First-principles data

| compound | space group | theory | remark | bulk modulus K [GPa] |
|---|---|---|---|---|
| C1 Hf3 N3 Ta1 | Immm, orthorhombic | DFT-PBEsol | - | 294 |
| Bi3 Fe1 O1 | Pm-3m, cubic | DFT-PBEsol | not the ground state | 74 |